Computed values

With LAK on r2SCAN geometries, we obtain for an O atom (bonded to 1 In, 1 Ga and 2 Zn; 3.10 Å from the defect) at interstitial H (charge +1; as a hydroxyl; nearest metals Zn at 2.3 Å, Zn at 2.3 Å, Zn at 2.6 Å, Zn at 2.6 Å and In at 2.8 Å) in amorphous InGaZnO4 (remark: such values missed their lab check; a learned potential made the glass) an electric quadrupole coupling constant C_Q of the O-17 nucleus of 3.78 MHz.